Computed values

According to PBEsol, the band of the rock of CH2 bonded to C and Si (mixed with the rock of CH3 bonded to C; rock of CH2 bonded to two C; one mode per cell) at the reacting site after the step O-H* + Si(nPr)Cl3 → O-Si(nPr)Cl2* + HCl on hydroxylated (101) face of α-cristobalite SiO2 with 4.9 OH nm⁻² present as single silanols (lateral cell size 1.6 nm²) (remark: not checked against measurements; the product may have lower forms) has an IR intensity per cell with the field normal to the surface of 0.3 km/mol.
At the r2SCAN+rVV10 level, the band of the rock of CH3 bonded to Si (mixed with the wag of SiH2 bonded to C and Ge; 2 modes per cell) at the reacting site after the step SiH3CH3(g) → SiH2CH3* + H* (at the two atoms of one dimer (bare Si and bare Ge)) on clean Si(001)-(2×1) surface (lateral cell size 2.4 nm²) (remark: not checked against measurements; this method's intensities are noisy on Si and Ge, and weak ones by twofold or more; the product may have lower forms) shows an IR intensity per cell with the field normal to the surface of 110 km/mol.